Simulation summary

LDA run on cubic Mg2SiSe4 in Fd-3m, no. 227, external pressure of 1.5 GPa (remark: without LO-TO splitting) finished: highest phonon wavenumber at q = 0 (without LO–TO splitting) = 410 1/cm
AM05 run on trigonal MnNi3Ga2 in P-3m1, no. 164, +0.75% (0001) biaxial strain finished: net magnetization = 0.7 μ_B/atom